{"compound": "baddeleyite (zirconium(IV) oxide)", "system": "N dopant on an O site neighboring a N dopant on an O site, charge +2, spin 1, on the O site with 3 Zr at a mean 2.09 Å and the O site with 3 Zr at a mean 2.09 Å, about C1 symmetry, nucleus: Zr with 6 O at 2.07 to 2.26 Å and 1 N at 2.28 Å, 2.28 Å from the atom with the most spin", "method": "r2SCAN on HSE06 geometries", "remark": "the ground state is unsure; the isotropic part lacks core polarization; in a test radical the isotropic part was over 25% off the all-electron value", "⁹¹Zr anisotropic hyperfine coupling constant b (A∥ = a + 2b) [MHz]": -3.89}
{"compound": "HfZrO4", "space_group": "Pc", "system": "La on Zr's site next to W on Hf's site, polar orthorhombic phase, Hf and Zr in alternate (001) planes, charge -3, spin 1, about C1 symmetry, nucleus: Zr with 7 O at 2.06 to 2.22 Å, 3.46 Å from the atom with the most spin", "method": "DD-PBE0 on HSE06 geometries", "remark": "hardly checked against measurements for such a metal; the isotropic part lacks core polarization", "⁹¹Zr anisotropic hyperfine coupling constant b (A∥ = a + 2b) [MHz]": -0.46}
{"compound": "zircon-type ZrSiO₄", "system": "H interstitial defect neighboring a La dopant on a Zr site, charge -1, spin 1/2, about C1 symmetry, nucleus: Zr with 8 O at 2.15 to 2.36 Å, with the most spin", "method": "DD-PBE0 on HSE06 geometries", "remark": "hardly checked against measurements for such a metal; this charge is never the stable one; the orbital term is left out, and may be large; the isotropic part lacks core polarization", "⁹¹Zr anisotropic hyperfine coupling constant b (A∥ = a + 2b) [MHz]": 26.4}